DFT results

r²SCAN predicts that a Zn atom (bonded to 4 O; 3.67 Å from the defect) at interstitial H (charge -1; as a hydroxyl; nearest metals Zn at 2.5 Å, Zn at 2.5 Å, Zn at 3.2 Å, Ga at 3.6 Å and In at 3.6 Å) in amorphous InGaZnO4 with a low mass density of 4.75 g cm⁻³ (remark: not checked against measurements; a learned potential made the glass; metals trap two of the electrons, and in HSE06 such forms are almost never as stable as charge +1; without the cell's charged background, about 0.2 eV higher per unit of positive charge; with the core hole its sign may differ) has an initial-state Zn 1s binding-energy shift (relative to its element's mean in the defect-free film) of 0.28 eV and an initial-state Zn 1s binding-energy shift (relative to the same atom without the defect) of 0.01 eV.